First-principles data

rev-vdW-DF2//r²SCAN+rVV10 run on initially clean Au(100) after adsorption of 11.9 H atoms per nm², reaction 1/2 H2(g) → H(surface), lateral cell area of 1.34 nm² (remark: r2SCAN+rVV10 missed its lab check) finished: coverage-averaged reaction energy, 0 → this coverage = 0.14 eV, mean energy of reaction for raising the coverage from 8.9 per nm² to this value = 0.23 eV
G0W0@ωB97X-D3(BJ)//ωB97X-D3(BJ) run on gaseous AlMe2(O2CH), name: (formato)dimethylaluminium finished: EB of occupied level 1 (numbered from the HOMO, degenerate levels grouped) = 10.2 eV
TASK run on N substituting for O near the a-Al2O3/a-InGaZn4O7 interface, site with 1 Al, 2 Ga and 1 Zn neighbors in amorphous InGaZn4O7, 1.0 Å away from interface 1 (remark: one site in one model; the glass itself may hold the carrier; includes a wider rearrangement of the stack; the same calculation in HSE06 missed its lab check) finished: thermodynamic transition level ε(+2/-1) relative to the valence band maximum of amorphous InGaZn4O7 = 0.30 eV
PBEsol with a finer k-mesh on r²SCAN+rVV10 geometries run on shorted capacitor of wurtzite Al0.67Sc0.33N (0001) on Al(111) and under Ru(0001), 8 cation planes thick, ordered alloy with zigzag chains of the rarer cation, fcc Al and hcp Ru strained to fit the film, abrupt single-domain model (remark: not checked against measurements; an electrode reconstructed) finished: energy per unit area for upward polarization relative to downward = -0.74 J/m2
ωB97M-V//ωB97X-D3(BJ) run on gas-phase dissociative ionization e⁻ + BMe2(dmae) → BMe2 + dmae⁺ (rearranged) + 2 e⁻, dmae: 2-dimethylaminoethoxo (remark: not checked against measurements) finished: thermodynamic threshold energy at 0 K = 10.66 eV
RPBE-D3//r²SCAN+rVV10 run on Cl2 adsorbed on a free monolayer of WSe2, coverage 0.66 per nm², intact (remark: not checked against measurements) finished: adsorption energy, negative when adsorption is favourable = -0.29 eV
r²SCAN run on polar Pca2₁ phase of ZrO2 with 6.25 cat.% Nb and N on 3.12% of anion sites, zero stress, single Zr30Nb2O62N2 SQS, homogeneous polarization switching via Pbcm, O ions crossing the cation planes (remark: not checked against measurements) finished: barrier height for polarization switching = 138.6 meV per formula unit, end-point energy difference of the switching path (final minus initial) at fixed dopant arrangement = 9.5 meV per formula unit, half the switched polarization along c = 67.7 μC cm⁻²
RPBE on r²SCAN geometries run on bare Si0.5Ge0.5(100)-p(2×2) with asymmetric dimers, one impact of a neutral 50 eV Ar atom, incident at 30° from the normal, on a line that passes 1.60 Å from Ge 1.5 Å below the top and 0.75 Å from Ge 2.9 Å below the top, slab at 0 K, at the moment of the greatest force on the projectile (remark: not checked against measurements; one trajectory, not a mean) finished: potential energy U, with U = 0 for the slab at rest and the projectile infinitely far away = 26.58 eV
HISS run on an As vacancy with added F near the interface of Al2O3 on Ga-terminated GaAs(001), 1.7 Å into the GaAs from interface 1, the upper cation-terminated (001) face of GaAs against Al2O3 (remark: one site in one model; the defect moves or rebonds away from this site; includes a wider rearrangement of the stack; a lower state of another sort isn't counted; its depth differs with its charge; not checked against measurements) finished: energy of reaction for passivation, with the atomic chemical potential fixed by F2 molecules and EF at the centre of the GaAs band gap (negative if energy is released) = -4.55 eV, reaction energy for defect + HF → passivated defect + 1/2 H2 (negative if exothermic), Fermi level at midgap of GaAs = -1.50 eV
r²SCAN run on WSi2 (space group I4/mmm), bound N–vacancy pair, with the vacancy on the Si site, (remark: not checked against measurements) finished: log10 of the vacancy concentration per host atom required to trap 50% of the N at 100 °C = -24.8, log10 of the vacancy concentration per host atom required to trap 50% of the N at 400 °C = -13.8, log10 of the vacancy concentration per host atom required to trap 50% of the N at 800 °C = -8.8
HSE06+D3(BJ) run on substitutional W on the Hf site near the interface of amorphous HfO2 on monolayer WS2, d = 2.3 Å from interface 1 into a-HfO2, local coordination 6 × O (remark: one site in one model; one charge is only metastable; not converged with the cell's size; this method missed its lab check; includes rebonding) finished: optical charge transition level from +1 to +2 with respect to the VBM of single-layer WS2, positive upward = 0.56 eV, Franck-Condon shift in the final state of the +1 → +2 charge transition = 1.85 eV, ΔQ (+2/+1) = 33.2 amu^½ Å
r²SCAN+rVV10 run on MeOH adsorbed on fluorinated wurtzite ZnO(0001), with 5.6 bridging F per nm², coverage 0.92 × 10¹⁴ cm⁻², molecular state (remark: the slab has an unscreened polarization field; a bond of the surface opens) finished: E_def,surf = 0.75 eV, molecular deformation energy on adsorption = 0.10 eV, interaction energy between the deformed adsorbate and the deformed surface = -2.11 eV, nonlocal dispersion contribution to the adsorption energy = -0.18 eV, ΔZPE_ads = 0.05 eV, highest adsorbate harmonic frequency = 3112 cm^-1